Computed values

At the HSE06 on r2SCAN geometries level, a Zn atom (neighbours O at 1.97, 2.00 and 2.03 Å; H at 1.66 Å; nearest metal Zn at 2.80 Å; 1.66 Å from the defect) at interstitial H (charge -1; as H on metal; nearest metals Zn at 1.7 Å, Zn at 1.8 Å, Ga at 3.3 Å, In at 3.5 Å and In at 3.6 Å) in InGaZnO4 (amorphous, low density, 5.24 g/cm³) (remark: such values missed their lab check; a learned potential made the glass; usually not the lowest form at this charge; includes a lasting rearrangement of the glass) shows an electric quadrupole interaction constant C_Q(⁶⁷Zn) of -13.6 MHz and an EFG asymmetry parameter η of 0.25.